Simulation summary

1. trigonal Te in P3121, (0001) surface, 9.9 Å film: PBE+D3(BJ) E_surf 0.63 J/m²
2. GeSi4C in P3m1, no. 156, (11-20) face, 5.5 Å thick film: r2SCAN (remark: doubtful: it includes the strain energy of another functional's geometry) E_surf 1.19 J/m²
3. AgAl in P-6m2, no. 187, (11-20) face, 8.8 Å thick film: PET-OMat-S (machine-learned potential) E_surf 0.84 J/m²
4. ZrS2 in P21/c, (001) surface, 6.2 Å film: PBE (remark: doubtful: it includes the strain energy of another functional's geometry) E_surf 0.56 J/m²
5. BeNi in Pm-3m, (110) surface, 3.7 Å film: PBEsol E_surf 2.66 J/m²
6. TiAl2N3 in Pmmn, no. 59, (010) face, 8.2 Å thick film: PBEsol E_surf 1.56 J/m²
7. Cd2HgSeTe2 in P3m1, no. 156, (11-20) face, 9.0 Å thick film: PET-OMat-S+D3(BJ) (machine-learned potential) E_surf 0.31 J/m²
8. In3PAsSb in Cm, no. 8, (010) face, 8.7 Å thick film: PBE (remark: doubtful: it includes the strain energy of another functional's geometry) E_surf 0.41 J/m²